DFT results

compound  symmetry  case  functional  remark  result
MgAuP  P3m1  -  DFT (r2SCAN)  -  electronic DOS in a window of about ±0.4 eV centered on the Fermi energy 0.186 states/eV per atom
FeRh$_{5}$Ga$_{4}$  P4/mmm  (110)-oriented surface, 4.2 Å thin film  AM05  -  work function Φ 4.62 eV
NaHgPS$_{4}$  I$\bar{4}$  (100)-oriented surface, 6.3 Å thin film  hybrid DFT (HSE06)  -  VBM depth below vacuum 6.38 eV
BaFeTeO6  P312  (11-20) surface, 7.6 Å film  r²SCAN+rVV10  -  work function Φ 6.69 eV
Zr$_{2}$BiO$_{2}$  I4/mmm  (101)-oriented surface, 7.1 Å thin film  hybrid DFT (HSE06)  -  calculated energy gap 0.39 eV
SrPdP  P$\bar{6}$m2  (11$\bar{2}$0)-oriented surface, 8.2 Å thin film  hybrid DFT (HSE06)  doubtful: it includes the strain energy of another functional's geometry  surface energy per unit area 1.05 J/m²
V$_{2}$GaC  P6$_{3}$/mmc  substitutional Hf impurity at the Ga site, 1-in-8 replacement  r²SCAN+SOC  -  electronic DOS in a window of about ±0.4 eV centered on the Fermi energy 0.571 states/eV per atom
LiTl$_{2}$SbCl$_{6}$  C2/m  substitutional Sn impurity at the Sb site, 1-in-4 replacement  hybrid DFT (HSE06)  -  calculated largest energy gap near the Fermi level 1.808 eV; calculated energy gap between occupied and unoccupied states 0.907 eV; total magnetic moment per cell 1 μB; maximum local spin moment 0.309 μB
Ti$_{2}$NbAl$_{5}$  I4/mmm  substitutional Zn impurity at the Al site (next to 8 Al and 4 Nb), 1-in-25 replacement  DFT (PBEsol)  -  electronic DOS in a window of about ±0.4 eV centered on the Fermi energy 0.592 states/eV per atom
AgFeI4  I-4  Se substituting for I, 5% Se  hybrid DFT (HSE06)  not the ground state  total magnetic moment per cell 24 μB; maximum local spin moment 3.796 μB
Ta$_{2}$Mo$_{13}$  P$\bar{1}$  neutral Ta on the Mo site (site 1 of 7), Mo-rich limit, 30-atom supercell  DFT (PBEsol)  -  defect formation enthalpy ΔH$_{f}$ 0.00 eV
Pt$_{3}$B  P6$_{3}$22  -  DFT (r2SCAN)  -  lattice constant a 5.045 Å; length of lattice vector c 4.971 Å
ScAgCuAl  F-43m  -  DFT (r2SCAN)  -  lattice constant a 6.379 Å
SrMnSb$_{2}$  P4/nmm  -  hybrid DFT (HSE06)  not the ground state  calculated energy gap 0.00 eV
BaIn$_{3}$Bi$_{2}$  C2/m  (001)-oriented surface, 7.9 Å thin film  DFT (r2SCAN)  -  surface energy per unit area 0.30 J/m²
SrCa$_{2}$Zn$_{2}$Ga$_{2}$  R$\bar{3}$m  -  PET-OMAD-S (machine-learned potential)  -  compression modulus 31 GPa